G0W0 from r2SCAN, before the exciton gives Ba2CaP2 (P21/c) a theoretical G₀W₀ quasiparticle gap (excitonic effects neglected) of 2.47 eV. G0W0 from r2SCAN, before the exciton gives trigonal Sc<sub>4</sub>In<sub>2</sub>O<sub>9</sub> (P-3c1, no. 165) a theoretical G₀W₀ quasiparticle gap (excitonic effects neglected) of 5.85 eV.